amorphous 5:1:3 indium-gallium-zinc oxide, O atom (of those within 4 Å) whose 1s level changes most at an O vacancy (charge +2)
functional: LAK with a full core hole on r2SCAN geometries
remark: such values missed their lab check; a learned potential made the glass; some sites aren't minima in HSE06; some sites include a lasting rearrangement of the glass
O K-edge XAS center-of-mass shift vs. the same atom with no defect (avg. of 16 sites): 0.02 eV
minimum signed shift among 16 sites of the O K-edge NEXAFS centroid from that of the same atom in the defect-free cell: -0.38 eV
O K-edge XANES centroid shift vs. the same atom without the defect (max of 16 sites): 0.59 eV
standard deviation (1σ) of the O K-edge absorption centroid shift over 16 sites: 0.27 eV
O K-edge absorption centroid shift relative to the same atom without the defect, averaged over the 3 sites coordinated by 2 In and 2 Zn: 0.15 eV
O K-edge absorption centroid shift relative to the same atom without the defect, averaged over the 4 sites coordinated by 3 In and 1 Zn: -0.16 eV

amorphous In-Ga-Zn oxide (In:Ga:Zn = 2:1:1), hydroxyl's O at interstitial H (charge +1)
functional: r2SCAN with a full core hole
remark: such values missed their lab check; a learned potential made the glass; some sites aren't minima in HSE06; some sites include a lasting rearrangement of the glass
O K-edge XAS center-of-mass shift vs. the same atom with no defect (avg. of 16 sites): 0.98 eV
minimum signed shift among 16 sites of the O K-edge NEXAFS centroid from that of the same atom in the defect-free cell: 0.72 eV
O K-edge XANES centroid shift vs. the same atom without the defect (max of 16 sites): 1.25 eV
standard deviation (1σ) of the O K-edge absorption centroid shift over 16 sites: 0.16 eV

low-density a-InGaZnO4 model with ρ = 5.53 g·cm⁻³, hydroxyl's O at interstitial H (charge +1)
functional: r2SCAN with a full core hole
remark: such values missed their lab check; a learned potential made the glass; some sites aren't minima in HSE06; some sites include a lasting rearrangement of the glass
O K-edge XAS center-of-mass shift vs. the same atom with no defect (avg. of 16 sites): 0.88 eV
minimum signed shift among 16 sites of the O K-edge NEXAFS centroid from that of the same atom in the defect-free cell: 0.55 eV
O K-edge XANES centroid shift vs. the same atom without the defect (max of 16 sites): 1.31 eV
standard deviation (1σ) of the O K-edge absorption centroid shift over 16 sites: 0.24 eV

a-In-Ga-O (cation ratio In:Ga = 1:1), hydroxyl's O at interstitial H (charge +1)
functional: r2SCAN with a full core hole
remark: such values missed their lab check; a learned potential made the glass; some sites include a lasting rearrangement of the glass
shift of the centroid of the O K-edge absorption (relative to the same atom without the defect, mean over the 3 sites where it's bonded to 3 In): 0.93 eV
O K-edge absorption centroid shift relative to the same atom without the defect, averaged over the 4 sites coordinated by 1 In and 1 Ga: 1.18 eV